DFT results

According to HSE06-D3(BJ)//r2SCAN+rVV10, the etch step (*O)3Si(OH) + H2O(g) + H2O(g) → (*O)2Si(OH)2 + *OH + H2O(g) (H2O breaking the Si-O back bond, with a second H2O as the proton's relay) on a-SiO2 with 4.1 surface OH sites per nm² (four-coordinate Si site, Si-O = 1.60/1.63/1.64/1.64 Å in the initial state, 1.64 Å bond dissociates, 1.45 nm² periodic cell) (remark: one patch of a glass that a learned potential made; one site of one small amorphous model; the surface is metastable, as it has a lower form) has a computed pre-reaction bandgap of the thin slab with surface states of 7.32 eV, a HOMO level of the slab before the etch step (E_vac = 0) of -9.09 eV, a slab conduction band minimum (CBM) including surface states, relative to vacuum, before reaction of -1.78 eV, a computed transition-state bandgap of the thin slab with surface states of 7.24 eV, a computed thin-slab band gap including surface states after the reaction step and removal of any gaseous product of 7.30 eV and a vacuum-aligned highest occupied level of the product slab, free of gaseous products of -9.15 eV.
According to HSE06-D3(BJ)//r2SCAN+rVV10, the reaction SnCl2(g) + H* → SnHCl2* (insertion in a surface bond) at a surface Si atom on H-covered Si(110) (1.25 nm² cell) (remark: its k-points omit Γ, so the gap may be too wide) has a computed pre-reaction bandgap of the thin slab with surface states included of 2.51 eV, an E_HOMO (slab, vs. vacuum, before reaction) of -5.53 eV, a lowest unoccupied orbital energy of the unreacted slab on the vacuum scale of -3.03 eV, a computed transition-state bandgap of the thin slab with surface states included of 1.91 eV and a computed band gap of the thin slab with adsorbed products (surface states included) of 2.49 eV.